First-principles data

The (100) facet of TiRuO4 (Cmmm, #65) (12.9 Å thick) was studied in DFT (PBEsol), where its work function equals 5.8 eV.
Within DFT (PBE), the (11-20) facet of zirconium monotelluride (ZrTe) (P-6m2, #187) (15.2 Å thick) is found to have a work function of 3.6 eV.